At the DFT (r2SCAN) level, ZnCd4SeTe4 (#8) shows an electron effective mass m* of 0.09 m_e. At the optB88-vdW level, carbon oxysulfide (#160) (external pressure of 3 GPa) shows an electron effective mass m* of 1.52 m_e. At the HSE06+D3 level, C10H2I2O2S2 (#15) shows an electron effective mass m* of 3.76 m_e. At the TASK level, Pb4HgS3Se2 (I4/mmm) shows an electron effective mass m* of 0.21 m_e. According to DFT (PBEsol), Zn2Cd4MgTe7 (#44) has an electron effective mass m* of 0.08 m_e. At the DFT (PBEsol) level, a 2D slab of tin(II) sulfide (remark: doubtful) shows an electron effective mass m* of 0.15 m_e. According to DFT (r2SCAN), CdNiF6 (#148) (uniaxial strain ε = -1% along [0001]) (remark: doubtful) has an electron effective mass m* of 3.90 m_e. At the vdW-DF-cx level, Sn3S5Te (#157) shows an electron effective mass m* of 0.32 m_e. According to mBEEF, NbBiCa2O6 (#12) (uniaxial strain ε = -1% along [010]) has an electron effective mass m* of 0.47 m_e. At the LAK level, Cs2AgRhF6 (Fm-3m) shows an electron effective mass m* of 1.07 m_e. According to WC, BiScMg2O6 (#146) has an electron effective mass m* of 0.50 m_e. At the rev-vdW-DF2 level, CuSiO3 (Pmma) (-2.4% biaxial strain in the (001) plane) (remark: not the ground state; doubtful: the gap is so narrow that the bands may be inverted) shows an electron effective mass m* of 2.01 m_e. At the DFT (r2SCAN) level, Ba2HfZrF12 (C222) (+1.5% biaxial strain in the (100) plane, other dimensions held) (remark: doubtful) shows an electron effective mass m* of 8.38 m_e. At the r2SCAN+rVV10 level, B2S2O9 (#5) (biaxial ε_∥ = +1.5%, (001) plane) shows an electron effective mass m* of 0.61 m_e. According to TM, TiMg2SiN4 (#26) has an electron effective mass m* of 2.71 m_e. According to r2SCAN+D3(BJ), PtZrS3Se (#8) has an electron effective mass m* of 0.61 m_e.